Simulation summary

InGa3Se3S (space group P3m1), at 1.5 GPa / r²SCAN+D3(BJ) / direction-averaged hole mass mh (harmonic mean) 0.282 m_e
MgCd4Se2Te3 (space group I-4m2), -1.5% uniaxial strain along [110] / PBEsol / direction-averaged hole mass mh (harmonic mean) 0.200 m_e / total energy per atom referenced to zero strain 0.593 meV/atom / uniaxial stress (+ tensile, − compressive) -0.370 GPa
Cd5MgS5Se (space group P3m1), at 0.5 GPa / r²SCAN+rVV10 / direction-averaged hole mass mh (harmonic mean) 0.489 m_e
Na3AuI4 (space group R-3m) / PBE / direction-averaged hole mass mh (harmonic mean) 0.965 m_e
Pb3MgSnS5 (space group I4mm), +3% biaxial strain in the (100) plane, other dimensions held / PBEsol / direction-averaged hole mass mh (harmonic mean) 0.269 m_e / total energy per atom referenced to zero strain 14.15 meV/atom / avg. in-plane stress (+ = tension) 2.813 GPa
HfGeO4 (space group P-42_1m) / r2SCAN / direction-averaged hole mass mh (harmonic mean) 1.991 m_e / isotropic shear modulus μ (Hill approximation) 122.8 GPa / modulus of elasticity (Hill average) 313.1 GPa / second-order elastic constant C11 302.5 GPa / second-order elastic constant C12 185.3 GPa
PbNb2O6 (space group R3) / PBEsol / direction-averaged hole mass mh (harmonic mean) 2.159 m_e
ScInGaN3 (space group Imm2) / WC / direction-averaged hole mass mh (harmonic mean) 0.818 m_e